{"formula": "InAlAsBi", "sg": "Pm", "case": "neutral As interstitial, 32-atom cell, from the pure elements", "xc": "r²SCAN", "E_f [eV]": 1.36}
{"formula": "cubic spinel CdIn2O4", "case": "neutral missing Cd atom, 28-atom simulation cell, with respect to the elemental phases", "xc": "PBE", "E_f [eV]": 5.44}
{"formula": "Ag9 Bi1 Ga1 In1", "sg": "P3", "case": "neutral missing Ag atom (next to 8 Ag, 1 Bi, 1 Ga and 2 In), 36-atom simulation cell, with respect to the elemental phases", "xc": "PET-OMat-S (machine-learned potential)", "E_f [eV]": 0.38}
{"formula": "ordered Ga0.75Al0.25As0.75Sb0.25", "sg": "Pm", "case": "neutral missing Al atom, 32-atom simulation cell, with respect to the elemental phases", "xc": "PBEsol", "remark": "doubtful", "E_f [eV]": 2.70}
{"formula": "Ir1 O4 Ti1", "sg": "Cmmm", "case": "neutral H at an interstitial site, 24-atom simulation cell, with respect to the elemental phases", "xc": "PBE", "remark": "doubtful: it includes the strain energy of another functional's geometry", "E_f [eV]": -0.25}
{"formula": "ordered Sn0.5Ge0.5", "sg": "P3m1", "case": "neutral missing Sn atom (site 1 of 3), in the germanium-rich limit, using a cell of 24 atoms", "xc": "r²SCAN", "remark": "doubtful: it includes the strain energy of another functional's geometry", "E_f [eV]": 2.71}
{"formula": "In2GaAlAs4", "sg": "R3m", "case": "neutral Ga-on-As antisite (next to 1 Al and 3 In), 32-atom cell, from the pure elements", "xc": "PBEsol", "remark": "doubtful", "E_f [eV]": 1.73}
{"formula": "ordered InP0.5As0.5", "sg": "P-4m2", "case": "neutral missing As atom, 32-atom simulation cell, with respect to the elemental phases", "xc": "revPBE", "remark": "doubtful: it includes the strain energy of another functional's geometry", "E_f [eV]": 2.06}
{"formula": "ordered Cd0.5Zn0.5Al2O4", "sg": "F-43m", "case": "neutral Li at an interstitial site, 28-atom simulation cell, with respect to the elemental phases", "xc": "PBE", "E_f [eV]": 2.14}
{"formula": "ordered AlSe0.75S0.25", "sg": "P3m1", "case": "neutral missing Se atom (site 3 of 3), 32-atom simulation cell, with respect to the elemental phases", "xc": "LDA", "remark": "doubtful: it includes the strain energy of another functional's geometry", "E_f [eV]": 3.26}
{"formula": "C1 N1 Nb1 Ta1", "sg": "R3m", "case": "neutral native N interstitial, 28-atom simulation cell, with respect to the elemental phases", "xc": "PBEsol", "E_f [eV]": 3.34}
{"formula": "Cd1 Sn1 Te2", "sg": "P2/m", "case": "neutral Sn-on-Te antisite (site 4 of 4), 24-atom simulation cell, with respect to the elemental phases", "xc": "PBE", "E_f [eV]": 1.14}
{"formula": "ordered Hf0.5Zr0.25Ti0.25O2", "sg": "I-42m", "case": "neutral missing O atom (4-fold site), 24-atom simulation cell, with respect to the elemental phases", "xc": "PBEsol", "E_f [eV]": 5.70}
{"formula": "Li1 Ru1 Sn4", "sg": "I4/mcm", "case": "neutral Li-on-Ru antisite, 24-atom simulation cell, with respect to the elemental phases", "xc": "PBE", "E_f [eV]": 0.72}
{"formula": "Al5 Ga1 P6", "sg": "P3m1", "case": "neutral Al-on-P antisite (site 5 of 6), 36-atom simulation cell, with respect to the elemental phases", "xc": "r²SCAN", "remark": "doubtful: it includes the strain energy of another functional's geometry", "E_f [eV]": 3.75}
{"formula": "LaYH6O6", "sg": "P-6", "case": "neutral Li interstitial, 28-atom cell, from the pure elements", "xc": "PBE", "remark": "doubtful: it includes the strain energy of another functional's geometry", "E_f [eV]": 0.72}
{"formula": "cuprite Cu2O", "case": "neutral native O interstitial, in the copper-rich limit, using a cell of 24 atoms", "xc": "PET-OMat-S (machine-learned potential)", "E_f [eV]": 1.19}
{"formula": "Mo1 S4 Ti1", "sg": "P-6m2", "case": "neutral missing S atom (next to 3 Mo), 24-atom simulation cell, with respect to the elemental phases", "xc": "r2SCAN+rVV10", "remark": "doubtful: it includes the strain energy of another functional's geometry", "E_f [eV]": 3.44}
{"formula": "Hf3 Nb1 O8", "sg": "Pmm2", "case": "neutral missing O atom (site 4 of 6), 24-atom simulation cell, with respect to the elemental phases", "xc": "PBEsol", "E_f [eV]": 4.70}
{"formula": "gamma-LiAlO2", "case": "neutral H at an interstitial site, 32-atom simulation cell, with respect to the elemental phases", "xc": "r²SCAN", "remark": "doubtful: it includes the strain energy of another functional's geometry", "E_f [eV]": 4.02}
{"formula": "simple cubic Ge", "sg": "Pm-3m", "case": "neutral B interstitial, 32-atom cell, from the pure elements", "xc": "LDA", "E_f [eV]": 1.95}
{"formula": "ordered Ge0.9Si0.1", "sg": "Cm", "case": "neutral missing Ge atom (site 6 of 9), in the silicon-rich limit, using a cell of 30 atoms", "xc": "LDA", "remark": "doubtful", "E_f [eV]": 2.02}
{"formula": "Al7 Cu1", "sg": "C2/m", "case": "neutral missing Al atom (site 2 of 4), in the copper-rich limit, using a cell of 32 atoms", "xc": "PET-OMat-S (machine-learned potential)", "E_f [eV]": 0.48}
{"formula": "In4Te5S", "sg": "Cm", "case": "neutral Te vacancy (site 2 of 3), 30-atom cell, from the pure elements", "xc": "r2SCAN+D4", "remark": "doubtful: it includes the strain energy of another functional's geometry", "E_f [eV]": 1.91}